First-principles data

At the HSE06+D3 level, an isolated sheet of α-ZrI2 (P2_1/m) (4L) shows a computed minimum direct energy gap of 0.798 eV. Experimentally, bulk ZrI2 (α (β-MoTe2 type), P21/m) has a band gap of 0.1 eV (approximate, electrical).